{"compound": "gaseous ZrCl3(NHtBu)", "system": "name: (tert-butylamido)trichlorozirconium", "method": "ωB97M-V//ωB97X-D3(BJ)", "N(2p) character of the hole left by vertical ionisation [%]": 66, "C(2p) character of the hole left by vertical ionisation [%]": 12, "Zr(4d) character of the hole left by vertical ionisation [%]": 9, "Cl(3p) character of the hole left by vertical ionisation [%]": 8, "√⟨r²⟩ of the orbital emptied upon vertical ionization [Å]": 1.8}
{"compound": "HN(CH₃)₂ on Ni/Si-terminated NiSi(111)", "method": "detailed balance with unit sticking on rev-vdW-DF2", "remark": "this method missed its lab check on binding energies", "log10 of the desorption rate constant in s⁻¹ at 200 °C": 1.8, "log10 of the desorption rate constant in s⁻¹ at 300 °C": 4.4, "log10 of the desorption rate constant in s⁻¹ at 400 °C": 6.2}
{"compound": "IGZO", "space_group": "R3m, #160", "system": "Mg at an interstitial site (Mgᵢ), ordered model, charge +2, no free-carrier scattering, averaged over directions", "method": "PBEsol (partly with r2SCAN force constants) + T-matrix and Boltzmann transport", "remark": "the same calculation in r2SCAN missed its lab check on dopants that give free carriers; the defect's scattering is probably a little low; the real, disordered material conducts heat much less well", "n_defect for a 10% reduction in κL at 300 K [cm^-3]": 3.3e+19, "n_defect for a 50% reduction in κL at 300 K [cm^-3]": 8.5e+20}
{"compound": "gas-phase dissociative ionization e⁻ + AlH(OSiMe3) → AlH⁺ + OSiMe3 + 2 e⁻", "method": "r2SCAN-D4//ωB97X-D3(BJ)", "remark": "not checked against measurements", "thermochemical threshold Eth(0 K) [eV]": 12.44}
{"compound": "a-HfO₂/a-InGaZnO₄ stack", "system": "mean line of the regular Hf atoms inside the amorphous HfO2 in a stack", "method": "PBEsol on HSE06 geometries", "remark": "one small model of the interface; the frozen core made Hf's shifts 21% too large in test molecules", "standard deviation of the initial-state Hf 4f core-level shift across atoms [eV]": 0.19}
{"compound": "interstitial Cu in amorphous BN with sp²-hybridized bonding", "system": "charge -1, Fermi level at mid-gap, mean over cells' lowest sites", "method": "r2SCAN+rVV10 on r2SCAN geometries", "remark": "not checked against measurements; the glass is a bond-switching model; the glass settled further in some cells", "insertion energy relative to bulk Cu [eV]": 1.63, "incorporation energy relative to an isolated Cu atom [eV]": -2.51}
{"compound": "electron-impact ion-pair formation from gas-phase CrO₂Br giving CrO₂⁺ and Br⁻", "method": "ωB97M-V//ωB97X-D3(BJ)", "remark": "not checked against measurements", "thermochemical threshold Eth(0 K) [eV]": 9.40}
{"compound": "reaction of MoCl₄ vapor with 2 equiv of H₂ gas yielding solid molybdenum and 4 equiv of HCl gas", "method": "RPBE//rev-vdW-DF2", "remark": "this method missed its lab check, putting depositions too far uphill", "reaction energy (electronic) [eV]": 0.69, "Gibbs free energy of reaction at 200 °C and 1 bar partial pressure of each gas [eV]": 0.12, "Gibbs free energy of reaction at 300 °C and 1 bar partial pressure of each gas [eV]": 0.00, "Gibbs free energy of reaction at 400 °C and 1 bar partial pressure of each gas [eV]": -0.13}
{"compound": "CdTe", "space_group": "F-43m", "system": "Li on Cd's site at the coherent twin boundary on (111), a rotation twin, charge -1", "method": "HSE06 on r2SCAN geometries", "remark": "not checked against measurements", "dopant segregation energy at the site closest to the fault plane, taken from the side of the polar fault with the lower dopant energy, negative values meaning segregation is favored [eV]": 0.004, "dopant segregation energy at the most favorable site near the fault, taken from the side of the polar fault with the lower dopant energy, negative values meaning segregation is favored [eV]": -0.001}
{"compound": "SiCl₃F on tetragonal WSi₂(112) with Si termination", "method": "optB88-vdW//rev-vdW-DF2", "remark": "the same calculation in rev-vdW-DF2 missed its lab check", "E_ads (negative if bound) [eV]": -0.50, "energy of formation from HF(g), SiH₄(g), HCl(g) and H₂(g) [eV]": -4.26}
{"compound": "the aqueous equilibrium [TaO(OH)3(H2O)2] + C2H2O4 ⇌ [Ta(C2O4)(OH)3(H2O)] + 2 H2O", "system": "ligand, in any protonation state: oxalate", "method": "ωB97M-V/SMD//B3LYP-D4 with no outer waters", "remark": "not checked against measurements, and ωB97M-V/SMD's mean absolute error on binding constants is 8.1 log units", "log10(Keq) at T = 25 °C": 13.5, "ΔG° of reaction at 25 °C [kJ/mol]": -76.8}
{"compound": "amorphous In-Ga-Zn oxide (In:Ga:Zn = 3:1:1)", "system": "O atom (neighbours Ga at 1.89 Å (which has 4 O), In at 2.04 Å (5 O), In at 2.06 Å (3 O); 2.52 Å from the defect) at an O vacancy holding one H (charge 0; as H on metal; the missing O was bonded to 4 In; nearest metals In at 2.1 Å, In at 2.1 Å, In at 2.6 Å, In at 2.6 Å and In at 2.9 Å)", "method": "HSE06 on r2SCAN geometries", "remark": "not checked against measurements; a learned potential made the glass; it may ionize in a larger cell; this form is never the stable one in HSE06", "Fermi contact coupling A_iso of ¹⁷O [MHz]": -40.2, "¹⁷O HFC tensor principal value of least magnitude [MHz]": -27.4, "intermediate-magnitude ¹⁷O A-tensor principal component [MHz]": -27.7, "largest-magnitude principal value of the ¹⁷O hyperfine tensor [MHz]": -65.5}